First-principles data

Cleavage through a sheet of In on Co sites in the (0001) plane of Co (P63/mmc) (4.78 In per nm² or 1 per 4 primitive cells of the plane, neutral cell, cut between atomic planes 1.98 Å apart, with In in the crystal before cleaving) was studied in PBEsol, where its net Bader charge of indium equals 0.36 e, its minimum In-Co distance equals 2.457 Å, its local magnetic moment on In equals 0.09 μ_B and its expansion perpendicular to the sheet equals 0.23 Å.
Within transition-state theory on r²SCAN+rVV10, the reaction [C5H7O2]* + MoO2Br2 → Br* + [C5H7O2]MoO2Br* at a full inhibitor layer of acetylacetone (enol) (bound by Hacac → C5H7O2* + ½ H2; 3.3 per nm²) on Mo(110) (clean surface) (1.54 nm² slab cell, gas phase at 10 Pa) (remark: not checked against measurements; from a constrained structure, not a true saddle; the adsorbed precursor is ionized, so this holds only at about one per cell; the true top may be higher; with estimated vibrations) is found to have a log10 of the attempt frequency for reaction from the adsorbed state in s⁻¹ at 400 °C of 12.0 and a log10 of the rate constant from the adsorbed state in s⁻¹ at 400 °C of 2.0.
Within ωB97X-D3(BJ), gaseous WF3 (name: tungsten trifluoride) (remark: a ground state's spin is unsure) is found to have a Hirshfeld atomic charge of W of 0.69 e, a Hirshfeld charge on each F atom of -0.23 e, an integrated spin density on the W atom (Hirshfeld partitioning) of 2.73 and a Hirshfeld spin population per F atom of 0.09.
Within PBEsol ΔSCF on r²SCAN+rVV10 geometries, a Br atom (bonded to Hf; one of 4 alike) of intact adsorbed HfBr4 on Si(100)(2×1) with 0.5 ML OH and 0.5 ML H paired on each dimer, with OH confined to one side of the row (coverage 0.85 × 10¹⁴ cm⁻²) (remark: its lab check passed, but had no case like this) is found to have a Br 3d5/2 BE (vs. E_vac of the adsorbate-free surface, one-point calibration to experiment) of 74.04 eV.
Within r²SCAN, an ordered substitutional alloy with C occupying 1/8 of the N sites in AlN (P63mc, #186) (wurtzite structure, neutral Al8N7C cell of symmetry Cm, in shear on (10-10) along [-12-10], other stresses relaxed) (remark: the cell distorts with no load, and only one orientation of that was followed) is found to have a volume strain εV under 21% applied shear strain of -2.3 %, a volume strain εV under 22.8% applied shear strain of -2.9 % and a volume strain εV under 24.5% applied shear strain of -3.6 %.
oxygen vacancy in amorphous In–Ga–O (In:Ga = 2:1) (model 3 (180 atoms/cell), Fermi level at EC, reservoir ½O2) was studied in HSE06 (remark: a learned potential made the glass; not checked against measurements), where its defect formation energy at the lowest-energy site, q = +2 equals 1.11 eV and its defect formation energy at the lowest-energy site, q = 0 equals 1.84 eV.
Within r²SCAN + T-matrix and Boltzmann transport, O_{i} in zinc-blende GaP (N_defect = 1E+20 cm-3, zero defect charge) (remark: this method missed its lab check; rough, as an atom is too loosely held to be harmonic) is found to have a mean phonon relaxation rate due to defect scattering at 0.5 THz of 0.0031 ns⁻¹, a mean phonon relaxation rate due to defect scattering at 1 THz of 11 ns⁻¹, a mean phonon relaxation rate due to defect scattering at 1.5 THz of 1.4 ns⁻¹, a mean phonon relaxation rate due to defect scattering at 2 THz of 6.2 ns⁻¹ and a mean phonon relaxation rate due to defect scattering at 3 THz of 42 ns⁻¹.
interstitial hydrogen in amorphous Ga2O3 (simulation cell of 180 atoms, sample ID 4) was studied in HSE06 (relaxed in HSE06) + transition-state theory with r²SCAN prefactors (remark: a learned potential made the glass; the activation energy is too high, to judge by measurements), where its log₁₀ Dq (cm² s⁻¹), q = +1, at 100 °C equals -17.1, its log₁₀ Dq (cm² s⁻¹), q = +1, at 200 °C equals -14.0, its log₁₀ Dq (cm² s⁻¹), q = +1, at 300 °C equals -11.9 and its log₁₀ Dq (cm² s⁻¹), q = +1, at 400 °C equals -10.5.